Simulation summary

HSE06+SOC predicts that holes in rhombohedral magnesium indium selenide [#166] has a highest power factor over relaxation time (with a coefficient of at least 100 microvolt per K, 300 K) of 6.4 ×10¹⁰ W/(m K² s).
r²SCAN+SOC gives holes in rhombohedral Ca4GeSi [#166] (remark: The undoped crystal's own electrons and holes change the coefficient by 10 μV/K or more up to 10¹⁹ per cm³ at 600 K and up to 10²⁰ at 900 K, and the second set's often at heavier doping and lower temperature too. Those values, of which some even have their sign reversed, hang on the gap, and on giving electrons and holes the same relaxation time. r2SCAN usually makes a gap too narrow. HSE06 gives these bands a gap of 0.99 eV) a highest power factor over relaxation time (300 K) of 42 ×10¹⁰ W/(m K² s), a highest power factor over relaxation time (600 K) of 51 ×10¹⁰ W/(m K² s) and a highest power factor over relaxation time (900 K) of 56 ×10¹⁰ W/(m K² s).
r²SCAN+SOC gives holes in hexagonal Ba3AsN [#194] (remark: The undoped crystal's own electrons and holes change the coefficient by 10 μV/K or more up to 10¹⁸ per cm³ at 900 K, and the second set's often at heavier doping and lower temperature too. Those values hang on the gap, and on giving electrons and holes the same relaxation time. r2SCAN usually makes a gap too narrow. HSE06 gives these bands a gap of 1.40 eV) a highest power factor over relaxation time (with a coefficient of at least 100 microvolt per K, 300 K) of 2.3 ×10¹⁰ W/(m K² s).
HSE06+SOC predicts that electrons in monoclinic BiCdS2Br [#12] has a highest power factor over relaxation time (300 K) of 8.0 ×10¹⁰ W/(m K² s), a highest power factor over relaxation time (600 K) of 16 ×10¹⁰ W/(m K² s) and a highest power factor over relaxation time (900 K) of 20 ×10¹⁰ W/(m K² s).
r²SCAN+SOC gives electrons in orthorhombic barium ditelluride [#62] (remark: The undoped crystal's own electrons and holes change the coefficient by 10 μV/K or more up to 10¹⁸ per cm³ at 600 K and up to 10¹⁹ at 900 K, and the second set's often at heavier doping and lower temperature too. Those values hang on the gap, and on giving electrons and holes the same relaxation time. r2SCAN usually makes a gap too narrow. HSE06 gives these bands a gap of 0.76 eV) a highest power factor over relaxation time (300 K) of 10 ×10¹⁰ W/(m K² s), a highest power factor over relaxation time (600 K) of 19 ×10¹⁰ W/(m K² s) and a highest power factor over relaxation time (900 K) of 25 ×10¹⁰ W/(m K² s).
HSE06+SOC predicts that holes in cubic Ba2CdUO6 [#225] has a highest power factor over relaxation time (300 K) of 19 ×10¹⁰ W/(m K² s), a highest power factor over relaxation time (600 K) of 45 ×10¹⁰ W/(m K² s) and a highest power factor over relaxation time (900 K) of 58 ×10¹⁰ W/(m K² s).
r²SCAN+SOC gives electrons in Mg2Cd2Te3Se [C2] a highest power factor over relaxation time (300 K) of 1.6 ×10¹⁰ W/(m K² s), a highest power factor over relaxation time (600 K) of 4.4 ×10¹⁰ W/(m K² s) and a highest power factor over relaxation time (900 K) of 7.9 ×10¹⁰ W/(m K² s).
r²SCAN+SOC gives electrons in tetragonal CdIn2SiAs4 [#121] (remark: The undoped crystal's own electrons and holes change the coefficient by 10 μV/K or more up to 10¹⁸ per cm³ at 900 K, and the second set's often at heavier doping and lower temperature too. Those values hang on the gap, and on giving electrons and holes the same relaxation time. r2SCAN usually makes a gap too narrow. HSE06 gives these bands a gap of 0.94 eV) a highest power factor over relaxation time (300 K) of 0.84 ×10¹⁰ W/(m K² s), a highest power factor over relaxation time (600 K) of 2.3 ×10¹⁰ W/(m K² s) and a highest power factor over relaxation time (900 K) of 5.0 ×10¹⁰ W/(m K² s).
r²SCAN+SOC gives electrons in monoclinic Cu2HgGeTeS3 [#8] (remark: The undoped crystal's own electrons and holes change the coefficient by 10 μV/K or more up to 10¹⁹ per cm³ at 600 K and up to 10¹⁹ at 900 K, and the second set's often at heavier doping and lower temperature too. Those values hang on the gap, and on giving electrons and holes the same relaxation time. r2SCAN usually makes a gap too narrow. HSE06 gives these bands a gap of 0.80 eV) a highest power factor over relaxation time (with a coefficient of at least 100 microvolt per K, 300 K) of 1.7 ×10¹⁰ W/(m K² s), a highest power factor over relaxation time (with a coefficient of at least 100 microvolt per K, 600 K) of 8.3 ×10¹⁰ W/(m K² s) and a highest power factor over relaxation time (with a coefficient of at least 100 microvolt per K, 900 K) of 18 ×10¹⁰ W/(m K² s).
HSE06+SOC gives electrons in orthorhombic barium hexafluorozirconate [#67] (remark: The electrons are so heavy that they may hop rather than move in bands, which the calculation assumes) a highest power factor over relaxation time (300 K) of 8.3 ×10¹⁰ W/(m K² s), a highest power factor over relaxation time (600 K) of 10 ×10¹⁰ W/(m K² s) and a highest power factor over relaxation time (900 K) of 11 ×10¹⁰ W/(m K² s).
r²SCAN+SOC predicts that holes in cubic Y3Au3Sb4 [#220] (remark: The undoped crystal's own electrons and holes change the coefficient by 10 μV/K or more up to 10¹⁸ per cm³ at 600 K and up to 10¹⁹ at 900 K, and the second set's often at heavier doping and lower temperature too. Those values, of which some even have their sign reversed, hang on the gap, and on giving electrons and holes the same relaxation time. r2SCAN usually makes a gap too narrow. HSE06 gives these bands a gap of 0.86 eV) has a highest power factor over relaxation time (300 K) of 14 ×10¹⁰ W/(m K² s), a highest power factor over relaxation time (600 K) of 29 ×10¹⁰ W/(m K² s) and a highest power factor over relaxation time (900 K) of 35 ×10¹⁰ W/(m K² s).
HSE06+SOC gives holes in Y4N2Se2S [C2/m] a highest power factor over relaxation time (with a coefficient of at least 100 microvolt per K, 600 K) of 21 ×10¹⁰ W/(m K² s).